Calculated properties

tetragonal CdIn2GeAs4 (I-4), (102) slab / r2SCAN+rVV10 / surface formation energy 0.68 J/m^2
orthorhombic Nb12MoSn3 (Pmmm), (101) slab / DFT-r2SCAN / surface formation energy 2.13 J/m^2